Computed values

At the r²SCAN+rVV10 with HSE06 band edges level, zirconium triselenide/bismuth oxyiodide bilayer shows an E_c(ZrSe3) - E_c(BiOI) of 0.225 eV.
According to r²SCAN+rVV10 with HSE06 band edges, molybdenum trioxide/mercuric iodide bilayer (remark: unreliable, as it has next to no gap) has an E_c(MoO3) - E_c(HgI2) of -2.27 eV.
At the r²SCAN+rVV10 with HSE06 band edges level, PtTeS/MoSSe bilayer shows an E_c(PtTeS) - E_c(MoSSe) of -1.44 eV.
According to r²SCAN+rVV10 with HSE06 band edges, platinum dioxide/palladium disulfide bilayer has an E_c(PtO2) - E_c(PdS2) of -0.614 eV.